Computed values

tetragonal copper nitroprusside (FeCuC₅N₆O), +1.2% biaxial strain in the (001) plane; hybrid DFT (HSE06) (remark: doubtful: two programs disagree under PBEsol); shortest N–X distance (X in the first shell): 1.112 Å